DFT results

Task: estimate the one-shot HSE06 on r2SCAN+rVV10 orbitals and geometries result for an unsupported 2-cation-layer (001) slab cleaved from ferroelectric o-ZrO2 (Pca21) (polar axis along c, 1×2 cell, 1 O²⁻ moved from the negative to the positive face per 53 Å² cell, face polarity as cut) (remark: not checked against measurements; the film left that phase as it relaxed, and what it became depends on the search; the k-mesh can miss a band edge).
Answer: ionisation energy at the polarisation's negative face 8.95 eV, P+ surface electron affinity 3.53 eV and electron affinity (EA) on the face with negative polarisation charge 3.53 eV

Task: estimate the one-shot HSE06 on r2SCAN+rVV10 orbitals and geometries result for an unsupported 6-cation-layer Hf0.5Zr0.5O2 (101) slab cleaved from the tetragonal P42/nmc phase ((hkl) relative to a 3.6 Å × 3.6 Å × 5.2 Å cell, planes alternately Hf and Zr, adsorbate-free, 2 Ga on Hf sites with 1 V_O per 45 Å² cell, dopants in the first cation layer) (remark: not checked against measurements; the doped film is only metastable; the k-mesh can miss a band edge).
Answer: depth of the valence band maximum below the vacuum level of the face near the dopants 7.89 eV, IE (face away from the dopants) 7.89 eV, electron affinity Eea of the film face nearer the dopant atoms 2.88 eV, electron affinity of the far surface 2.88 eV and theoretical bandgap (counting any surface states) 5.0 eV

Task: estimate the HSE06 on r2SCAN+rVV10 geometries result for a free-standing (-101) film of 8 cation layers cut from monoclinic (P21/c) Hf0.5Zr0.5O2 (Hf and Zr in alternate planes, with 1 NH3 taken up on each face per 35 Å² cell) (remark: not checked against measurements; sensitive to the arrangement of H; the k-mesh can miss a band edge).
Answer: ionization energy averaged over both surfaces 6.27 eV, electron affinity averaged over both surfaces 1.03 eV and theoretical bandgap (counting any surface states) 5.2 eV

Task: estimate the r2SCAN+rVV10 result for a free-standing (100) film of 6 cation layers cut from cubic (fluorite, Fm-3m) CeO2 (with 1 × (O replaced by 2 F) on each face per 29 Å² cell) (remark: not checked against measurements; the k-mesh can miss a band edge).
Answer: ionization energy averaged over both surfaces 7.99 eV, electron affinity averaged over both surfaces 5.79 eV and theoretical bandgap (counting any surface states) 2.2 eV

Q: What does r2SCAN+rVV10 give for a free-standing (001) film of 6 cation layers cut from polar orthorhombic (Pca21) Hf0.5Zr0.5O2 (polar axis c, Hf and Zr in alternate planes, 1×2 cell, with 2 × (OH⁻ added on the positive face and H⁺ added on the negative face), doped with 2 Nd for Hf and 1 O vacancy per 53 Å² cell, dopants in the outermost cation layer at the polarization's negative face) (remark: not checked against measurements; sensitive to the arrangement of H; the k-mesh can miss a band edge; 4f levels left out)?
A: The IE (positive polar face) is 6.69 eV, the ionisation energy at the polarisation's negative face is 5.34 eV, the P+ surface electron affinity is 2.66 eV, the electron affinity (EA) on the face with negative polarisation charge is 1.31 eV and the theoretical bandgap (counting any surface states) is 4.0 eV.

Q: What does one-shot HSE06 on r2SCAN+rVV10 orbitals and geometries give for an unsupported 6-cation-layer (001) slab cleaved from ferroelectric o-Hf0.5Zr0.5O2 (Pca21) (polar axis ∥ c, Hf–Zr alternating planes, 1×2 cell, 2(OH⁻ on +P face + H⁺ on −P face), 2 Sc on Hf and 1 V_O per 53 Å² cell, dopants at the −P surface, in its outermost cation layer) (remark: not checked against measurements; sensitive to the arrangement of H; the k-mesh can miss a band edge)?
A: The IE (positive polar face) is 7.38 eV, the ionisation energy at the polarisation's negative face is 6.35 eV, the P+ surface electron affinity is 2.35 eV, the electron affinity (EA) on the face with negative polarisation charge is 1.32 eV and the theoretical bandgap (counting any surface states) is 5.0 eV.

Task: estimate the r2SCAN+rVV10 result for a (110) slab in vacuum with 10 cation layers cleaved from bulk rock-salt ZnO (space group Fm-3m) (double-sided adsorption, 3 HF per side per (2×2) cell of 51 Å²) (remark: the same calculation in HSE06 missed its lab check; sensitive to the arrangement of H; the k-mesh can miss a band edge).
Answer: IP (bulk VBM, average of both sides) 6.00 eV

Task: estimate the one-shot HSE06 on r2SCAN+rVV10 orbitals and geometries result for a (100) slab in vacuum with 8 cation layers cleaved from bulk rock-salt GaN (space group Fm-3m) (double-sided adsorption, 2 H2O per side per (2×2) cell of 36 Å²) (remark: not checked against measurements; it may have no barrier to the lower form; sensitive to the arrangement of H; only metastable; the k-mesh can miss a band edge).
Answer: ionization energy averaged over both surfaces 2.04 eV, electron affinity averaged over both surfaces 0.83 eV and theoretical bandgap (counting any surface states) 1.2 eV